{"formula": "monoclinic YNbO4", "sg": "P2/c", "case": "neutral Nb vacancy defect, 24-atom host supercell", "xc": "PBEsol", "remark": "doubtful", "net spin moment of the cell [μB]": 5, "largest spin moment on one atom [μB]": 0.830}
{"formula": "tetragonal HfCoNiSi2", "sg": "I-4m2", "case": "Au substituting for Co, 11.1% Au doping", "xc": "PBEsol", "remark": "doubtful", "net spin moment of the cell [μB]": 3.578}
{"formula": "monoclinic SrEuMg4Sb4", "sg": "P2/m", "case": "Ge substituting for Sb (site 1 of 2), 25% Ge doping", "xc": "PW91+U", "remark": "doubtful", "net spin moment of the cell [μB]": 6.936, "largest spin moment on one atom [μB]": 6.714}
{"formula": "clinopyroxene MgGeO3", "case": "Li substituting for Mg (site 1 of 2), 25% Li doping", "xc": "LDA", "net spin moment of the cell [μB]": 1, "largest spin moment on one atom [μB]": 0.382}
{"formula": "tetragonal Ag2InGaS4", "sg": "I-4", "case": "neutral antisite Ag on the Ga sublattice, 32-atom host supercell", "xc": "revPBE", "net spin moment of the cell [μB]": 0.013, "largest spin moment on one atom [μB]": 0.001}
{"formula": "tetragonal CuCr4AlTe8", "sg": "I-4m2", "case": "Sb substituting for Te (next to 1 Al and 3 Cr), site fraction 1/16", "xc": "AM05+U", "remark": "doubtful: the moment doesn't fit the electron count, so bands are partly filled on this k-mesh", "net spin moment of the cell [μB]": 23.72, "largest spin moment on one atom [μB]": 3.381}
{"formula": "monoclinic Ga3AlO6", "sg": "Cm", "case": "Pb substituting for Ga (site 2 of 3), site fraction 1/9", "xc": "r2SCAN", "remark": "doubtful", "net spin moment of the cell [μB]": 0.926}
{"formula": "WMoS2Se2", "sg": "P-6m2", "case": "F substituting for S, 1 in 8", "xc": "HSE06+D3(BJ)-ATM", "net spin moment of the cell [μB]": 1, "largest spin moment on one atom [μB]": 0.309}
{"formula": "cubic CdAl2Se4", "sg": "Fd-3m", "case": "As substituting for Se, 3.12% As doping", "xc": "LDA", "net spin moment of the cell [μB]": 0.988, "largest spin moment on one atom [μB]": 0.258}
{"formula": "tetragonal Sr2MnO4", "sg": "I4/mmm", "case": "neutral Cu interstitial, 28-atom host supercell", "xc": "PW91", "remark": "doubtful: the moment doesn't fit the electron count, so bands are partly filled on this k-mesh", "net spin moment of the cell [μB]": 0.778, "largest spin moment on one atom [μB]": 2.879}
{"formula": "rhombohedral Ba2CuO2Cl", "sg": "R-3m", "case": "neutral Cl vacancy defect, 24-atom host supercell", "xc": "PBEsol", "net spin moment of the cell [μB]": 1, "largest spin moment on one atom [μB]": 0.012}
{"formula": "rhombohedral YAlO3", "sg": "R32", "case": "Ti substituting for Y, 25% Ti doping", "xc": "PBE", "net spin moment of the cell [μB]": 1, "largest spin moment on one atom [μB]": 0.910}
{"formula": "monoclinic WMoS3Se", "sg": "Cm", "case": "Sb substituting for S (site 5 of 6), 8.33% Sb doping", "xc": "PBE+D3(BJ)", "remark": "doubtful: the moment doesn't fit the electron count, so bands are partly filled on this k-mesh", "net spin moment of the cell [μB]": 0.696, "largest spin moment on one atom [μB]": 0.109}
{"formula": "cubic Mg3ZnTe4", "sg": "P-43m", "case": "I substituting for Te, site fraction 1/16", "xc": "PBEsol", "remark": "doubtful", "net spin moment of the cell [μB]": 0.230, "largest spin moment on one atom [μB]": 0.011}
{"formula": "trigonal Sn2Ge3Si3", "sg": "P3m1", "case": "In substituting for Sn (next to 1 Ge and 3 Si), 25% In doping", "xc": "r²SCAN0", "remark": "doubtful", "net spin moment of the cell [μB]": 0.493, "largest spin moment on one atom [μB]": 0.120}
{"formula": "Ba2ZrTiO6", "sg": "Amm2", "case": "Ta substituting for Ti, 1 in 4", "xc": "PBE", "remark": "doubtful: the moment doesn't fit the electron count, so bands are partly filled on this k-mesh", "net spin moment of the cell [μB]": 0.630, "largest spin moment on one atom [μB]": 0.129}
{"formula": "In2AlAs2Sb", "sg": "P3m1", "case": "Sn substituting for Sb, under -1.6% of biaxial strain in the (0001) plane (on the ordered crystal's own axes), 1 in 4", "xc": "LDA", "remark": "doubtful", "net spin moment of the cell [μB]": 0.002, "largest spin moment on one atom [μB]": 0.001}
{"formula": "LaY2LuO6", "sg": "P3m1", "case": "Zr substituting for Y (4-fold site), 1 in 6", "xc": "PBE", "remark": "doubtful", "net spin moment of the cell [μB]": 0.999}
{"formula": "rhombohedral ScBi2AlO6", "sg": "R-3", "case": "Sn substituting for Bi, site fraction 1/8", "xc": "PBE", "net spin moment of the cell [μB]": 1, "largest spin moment on one atom [μB]": 0.486}
{"formula": "orthorhombic HfSnO4", "sg": "Cmmm", "case": "Sb substituting for Sn, +3% (001) epitaxial strain ({001} in tetragonal indexing), dopant fraction 1/4", "xc": "LDA", "remark": "doubtful", "net spin moment of the cell [μB]": 0.000, "largest spin moment on one atom [μB]": 0.000}
{"formula": "NaSb3F10", "sg": "P63", "case": "Pb substituting for Sb, 1 in 6", "xc": "PBE", "remark": "doubtful", "net spin moment of the cell [μB]": 1}
{"formula": "AlB2P3", "sg": "Cmc21", "case": "neutral B vacancy, 72-atom cell", "xc": "PBE", "remark": "doubtful", "net spin moment of the cell [μB]": 0.991}
{"formula": "rhombohedral InGaAl2O6", "sg": "R3", "case": "Ti substituting for In, site fraction 1/4", "xc": "PBEsol", "net spin moment of the cell [μB]": 0.926, "largest spin moment on one atom [μB]": 0.727}
{"formula": "triclinic InGa5P6", "sg": "P1", "case": "neutral P vacancy defect (site 3 of 6), 24-atom host supercell", "xc": "PBE", "remark": "doubtful", "net spin moment of the cell [μB]": 0.435, "largest spin moment on one atom [μB]": 0.063}